According to PBEsol+U, TiVO4 (Cmmm) has a maximum atom-resolved spin moment of 0.995 μB.

According to DFT-PBEsol, K2NiF4-type potassium tetrafluoromanganate(II) has a maximum atom-resolved spin moment of 4.377 μB. As measured, K2MnF4 (I4/mmm) has an ordered moment of 4.54 μB (K2NiF4 type, single crystal, for Mn, 4.2 K, neutron scattering).

At the DFT-PBEsol level, Mo4GaSe4S4 (Cm) shows a maximum atom-resolved spin moment of 0.143 μB.

According to PBE+U, Ca4 Mn9 O17 (C2, No. 5) has a maximum atom-resolved spin moment of 4.460 μB.